* Ru3PtNiAl5 (space group P4mm, #99): r2SCAN density of states within about 0.2 eV of the Fermi level 0.380 states/eV per atom
* ordered LuW0.5Mo0.5 (space group P4mm, #99): BEEF-vdW density of states within about 0.2 eV of the Fermi level 0.809 states/eV per atom, mean Fermi velocity 3.378 10⁵ m/s
* ScPS2 (space group C2/c): OFR2 density of states within about 0.2 eV of the Fermi level 0.413 states/eV per atom
* Ta4Pt5Pd (space group P4/mmm, #123): r²SCAN+SOC density of states within about 0.2 eV of the Fermi level 0.608 states/eV per atom
* WIn8 (space group I4/mmm): SG4 density of states within about 0.2 eV of the Fermi level 0.620 states/eV per atom
* Y4Zn3Ga (space group R-3m, #166), at 1 gigapascals: r2SCAN density of states within about 0.2 eV of the Fermi level 0.769 states/eV per atom
* Fe2Pd3Ni3 (space group Pmmm, #47), (001) plane strained biaxially by -2%: PBEsol density of states within about 0.2 eV of the Fermi level 0.819 states/eV per atom, spin polarisation near the Fermi level -61.31 %, largest spin moment on one atom 3.048 μB, magnetocrystalline anisotropy (positive for an easy axis) 0.037 meV/atom, magnetocrystalline anisotropy per volume (positive for an easy axis) 0.485 MJ/m³, orbital moment of the most magnetic element 0.063 μB
* Nb4Cu (space group Fmmm, #69): PBEsol density of states within about 0.2 eV of the Fermi level 0.882 states/eV per atom
* TcCl6 (space group P-31m, #162): LDA density of states within about 0.2 eV of the Fermi level 0.738 states/eV per atom, spin polarisation near the Fermi level 28.75 %
* Np2Rh2Zn (space group P4/mbm, #127): HSE06 density of states within about 0.2 eV of the Fermi level 0.558 states/eV per atom, spin polarisation near the Fermi level 7.15 %, largest spin moment on one atom 3.467 μB
* PdTeI2 (space group P21/m, #11): r²SCAN+D3(BJ) (remark: doubtful: this method may have relaxed the cell to another structure than the given one) density of states within about 0.2 eV of the Fermi level 0.071 states/eV per atom
* YPd2Al3 (space group P6/mmm, #191), keeping the UPd2Al3 lattice: PBEsol density of states within about 0.2 eV of the Fermi level 0.418 states/eV per atom, shear modulus (Hill average) 72.01 GPa, Young's modulus (Hill average) 181.8 GPa, elastic constant C11 209.0 GPa, elastic constant C12 73.80 GPa, elastic constant C13 82.10 GPa
* α-Ti, (11-20) in-plane biaxial strain of +1%, no out-of-plane cell relaxation: r2SCAN density of states within about 0.2 eV of the Fermi level 0.964 states/eV per atom, mean Fermi velocity 2.911 10⁵ m/s, energy relative to the unstrained cell 1.768 meV/atom, mean in-plane stress, positive in tension 2.593 GPa
* monoclinic NbTe2 (space group C2/m, #12), (010) in-plane biaxial strain of +4.5%, no out-of-plane cell relaxation: r2SCAN density of states within about 0.2 eV of the Fermi level 0.461 states/eV per atom, energy relative to the unstrained cell 22.68 meV/atom, mean in-plane stress, positive in tension 2.659 GPa
* SrCoSb (space group P63/mmc): OFR2 (remark: doubtful) density of states within about 0.2 eV of the Fermi level 1.111 states/eV per atom
* YAgCuPb (space group F-43m, #216): LDA density of states within about 0.2 eV of the Fermi level 0.325 states/eV per atom, mean Fermi velocity 8.622 10⁵ m/s
* NbMo3CN3 (space group P3m1, #156), (0001) plane strained biaxially by +2.4%: LDA density of states within about 0.2 eV of the Fermi level 0.371 states/eV per atom
* Ti2CuAl2 (space group I4mm, #107): r2SCAN density of states within about 0.2 eV of the Fermi level 0.609 states/eV per atom
* Fe5PtPd3Ni (space group P4mm, #99): PBEsol density of states within about 0.2 eV of the Fermi level 0.701 states/eV per atom, spin polarisation near the Fermi level -54.74 %, largest spin moment on one atom 2.869 μB
* TiVS4 (space group P-3m1, #164), keeping the HfVS4 lattice: rVV10 density of states within about 0.2 eV of the Fermi level 0.370 states/eV per atom, spin polarisation near the Fermi level 78.85 %, largest spin moment on one atom 1.143 μB, magnetocrystalline anisotropy (positive for an easy axis) -0.006 meV/atom, magnetocrystalline anisotropy per volume (positive for an easy axis) -0.051 MJ/m³, orbital moment of the most magnetic element -0.015 μB
* YPd (space group Cmcm, #63): BEEF-vdW density of states within about 0.2 eV of the Fermi level 0.700 states/eV per atom, mean Fermi velocity 4.657 10⁵ m/s
* Ca2Au3As4 (space group P4mm, #99): mBEEF density of states within about 0.2 eV of the Fermi level 0.413 states/eV per atom
* PbGe3 (space group P-4m2, #115): MS2 density of states within about 0.2 eV of the Fermi level 0.083 states/eV per atom
* ScPd8 (space group I4/mmm): LDA density of states within about 0.2 eV of the Fermi level 1.097 states/eV per atom
* CrMoPt6 (space group P-6m2, #187): HSE06 density of states within about 0.2 eV of the Fermi level 0.667 states/eV per atom, spin polarisation near the Fermi level 13.77 %, largest spin moment on one atom 3.529 μB
* TaMoSi2C4 (space group P3m1, #156), at 4 gigapascals: WC density of states within about 0.2 eV of the Fermi level 0.393 states/eV per atom
* LaMgBi2 (space group I4/mmm, #139): HSE06 (remark: doubtful) density of states within about 0.2 eV of the Fermi level 0.385 states/eV per atom
* MnFe4PdPt2 (space group Pmmm, #47), keeping the MnFe4PdNi2 lattice: r2SCAN density of states within about 0.2 eV of the Fermi level 0.558 states/eV per atom, spin polarisation near the Fermi level -49.43 %, largest spin moment on one atom 3.528 μB
* Bi (space group Pnma, #62), at 4 gigapascals: r2SCAN (remark: doubtful) density of states within about 0.2 eV of the Fermi level 0.359 states/eV per atom
* ordered Bi2Se0.5Te2.5 (space group Imm2, #44): PBEsol density of states within about 0.2 eV of the Fermi level 0.635 states/eV per atom
* Mg4Au3Al (space group R-3m, #166): PBEsol density of states within about 0.2 eV of the Fermi level 0.275 states/eV per atom
* ScRh4In3 (space group R-3m, #166): HSE06 density of states within about 0.2 eV of the Fermi level 0.288 states/eV per atom, shear modulus (Hill average) 73.61 GPa, Young's modulus (Hill average) 192.9 GPa, elastic constant C11 276.3 GPa, elastic constant C12 123.0 GPa, elastic constant C13 106.3 GPa